Computed values

1. AlInSe2 (Cm), neutral Al-on-In antisite (Al_In) (site 1 of 3), 36-atom supercell, elemental reference states: PET-OMat-S+D3(BJ) (machine-learned potential) formation energy -0.38 eV
2. SnSiGe2 (Pm), neutral Ge vacancy (site 1 of 6), 24-atom cell: r2SCAN density of states within about 0.4 eV of the Fermi level 0.151 states/eV per atom
3. AlAs2In2P(010) slab (Cm), slab thickness = 8.2 Å: PBE+D3(BJ) ionization potential 5.18 eV
4. S4Ta2Zn (P-3m1), two-dimensional crystal, 1-layer-thick film: PBE+D3(BJ) cleavage energy 0.58 J/m²
5. HfO6Pb2Ti (I4/m): PBEsol volume 12.9 Å³ per atom
6. ClF3Sr2 (R3m): PBEsol+D3(BJ) mean electron effective mass 0.48 electron masses
7. AsGaNi2 (Pmn2_1): MACE-MPA-0 (machine-learned potential) formation energy -0.31 eV per atom
8. Co (Fm-3m), (001) surface, 8.8 Å film: PET-OMat-S (machine-learned potential) surface energy 2.61 J/m² [experiment: Co (Fm-3m): mean surface energy = 1.95 J/m² (solid-vapour, near melting point)]
9. CHf2N2Ti(11-20) slab (P3m1), slab thickness = 4.7 Å: r2SCAN mean distance to the nearest neighbour 2.114 Å, distance between the film's outermost nuclei 3.169 Å, shortest distance between two atoms 2.065 Å
10. Ag3Al4 (I4/mmm), Cd substitutional on Al (Cd_Al) (next to 4 Ag and 8 Al), 1 in every 20 substituted: PET-OMAD-S (machine-learned potential) substitution energy 0.34 eV
11. CdO2Zn(110) slab (P4/mmm), slab thickness = 6.8 Å: PW91 density of states within about 0.2 eV of the Fermi level 0.046 states/eV per atom
12. Al4Li5(10-10) slab (P-3m1), slab thickness = 11.5 Å: PBE density of states within about 0.2 eV of the Fermi level 0.287 states/eV per atom
13. O2PbZn (P4mm), two-dimensional crystal, 1-layer-thick film: r2SCAN+rVV10 mean distance to the nearest neighbour 2.076 Å, height between the outermost atoms 1.619 Å, lattice constant a 3.917 Å
14. NbO4V(100) slab (P-42_1m), slab thickness = 7.0 Å: PBEsol net magnetic moment 0.22 μB per atom
15. C (R-3m), neutral single vacancy (V_C) (site 1 of 2), 36-site supercell: SCC-DFTB+LJ (tight binding) (remark: doubtful: the moment doesn't fit the electron count, so bands are partly filled on this k-mesh) net spin moment of the cell 1.621 μB, largest spin moment on one atom 0.394 μB
16. Mg3ZnF8 (Pmmm), neutral Zn-on-Mg antisite (site 2 of 3), 36-atom cell: PBE mean outward shift of the defect site's first shell of neighbours 0.034 Å, largest shift of a host atom 0.042 Å
17. CTi, (001)-oriented film, thickness ~11 Å, V replacing the outermost Ti atoms: vdW-DF2 density of states within about 0.2 eV of the Fermi level 0.317 states/eV per atom
18. Ga2In2Se3Te (P3m1), Cd substitutional on Ga (Cd_Ga) (next to 1 In and 3 Se), 1 in every 8 substituted: PET-OMat-S+D3(BJ) (machine-learned potential) substitution energy 0.37 eV
19. AlO4Ta (P2/c), neutral Ta-on-Al antisite (Ta_Al), 24-site supercell: PBEsol mean outward shift of the defect site's first shell of neighbours 0.077 Å, largest shift of a host atom 0.157 Å
20. CoCu3 (C2/c), (001) surface, 5.3 Å film: PBE work function 4.39 eV
21. PdPt3Si3SnTi4 (R3m): AM05 (remark: doubtful: it includes the strain energy of another functional's geometry) energy of mixing from Ti4PdPt3Sn4 and Ti4PdPt3Si4 in the P-43m structure 21.18 meV/atom
22. C2NbV (P-6m2), B substitutional on C (B_C), 1 in every 18 substituted: PBEsol substitution energy -0.03 eV
23. AsGa3O12P2 (C2): r2SCAN energy of mixing from GaPO4 and GaAsO4 in the P3121 structure 1.132 meV/atom
24. Pb5S4Se(11-20) slab (R-3m), slab thickness = 8.6 Å: BLYP electron affinity 3.13 eV
25. S2Sn (Pa-3): PBE formation energy -0.12 eV per atom [experiment: S2Sn (berndtite, P-3m1): formation enthalpy = -40 kcal/mol]
26. CLaLi3Se(11-20) slab (P3m1), slab thickness = 8.1 Å: SevenNet-0 (machine-learned potential) surface energy 0.33 J/m²
27. wurtzite GaP(11-20) slab (P6_3mc), slab thickness = 3.9 Å: PBEsol (remark: doubtful: it includes the strain energy of another functional's geometry) surface energy 0.66 J/m² [experiment: GaP (zinc-blende, F-43m): surface energy = 1.9 J/m² ((110) face)]
28. BiGeTe2(110) slab (P2/m), slab thickness = 9.2 Å: PBE work function 4.07 eV
29. wurtzite AlSb (P6_3mc): HSE06@PBE theoretical smallest direct gap 1.514 eV [experiment: AlSb (zincblende, F-43m): smallest direct gap = 2.22 eV (298 K, electroreflectance)]
30. ThCr2Si2-type As2CeNi2: PET-OMat-S (machine-learned potential) volume 16.7 Å³ per atom
31. N2SiZn (P3m1), Cu substitutional on Zn (Cu_Zn), 1 in every 9 substituted: LDA theoretical widest gap near the Fermi level 0.571 eV, theoretical gap between filled and empty levels 0.000 eV
32. ZrOS (P213), (001) surface, 8.6 Å film: PBE ionization potential 5.00 eV